Mg<sub>5</sub>In<sub>12</sub>Sn<sub>2</sub> in #12, recoil-free γ-ray resonance absorption by tin-119 by r2SCAN -> δ<sub>IS</sub> (Sn, rel. to CaSnO<sub>3</sub> or SnO<sub>2</sub>) 2.69 mm/s, Mössbauer quadrupole splitting of tin -0.27 mm/s, main component V<sub>zz</sub> of the EFG tensor at Sn 3.21 ×10²¹ V/m², EFG asymmetry (Sn) 0.18
AgPdF<sub>6</sub> in #9 by r2SCAN shifted to the HSE06 gap -> zero-frequency electronic refractive index 2.07, ε<sub>inf</sub> 4.28, index of refraction n for 589 nm light 2.29, long-wavelength birefringence 0.104, birefringence at a wavelength of 589 nm 0.124, direct absorption edge (α = 1 μm⁻¹) 2.39 eV